1. tetragonal Ni11Ge2Se4 [P4mm, no. 99]: r2SCAN+rVV10 average volume per atom 13.6 A^3/atom
2. monoclinic Cs6OTe [P2_1/m, no. 11]: r2SCAN+rVV10 average volume per atom 53.9 A^3/atom
3. hexagonal Zr-Pb compound Zr5Pb4 [P6_3/mcm, no. 193]: r2SCAN average volume per atom 23.4 A^3/atom
4. Ca2OTe [P4/nmm]: r2SCAN average volume per atom 22.9 A^3/atom